interstitial H near SiO2 on the (0001)/(000-1) faces of 4H-SiC, model 3, 0.1 Å into the amorphous SiO2 from interface 2, the C face, (000-1), of 4H-SiC against SiO2, bonded to 1 C at charge +1, bonded to 1 Si at charge -1 by HISS (remark: one site in one model; its depth differs with its charge; the same calculation in HSE06 missed its lab check) => transition level above valence band of 4H-SiC (+1/-1) 2.67 eV